With DFT (PBEsol), we obtain for MgZnSn2As4 (space group Ama2) an E_form of -0.17 eV atom⁻¹.